tetragonal ScSrB4C4 (P4/m) by PET-OMAD-S (machine-learned potential) → lowest Γ-point phonon frequency excluding acoustic modes (imaginary reported as negative) 119.5 cm⁻¹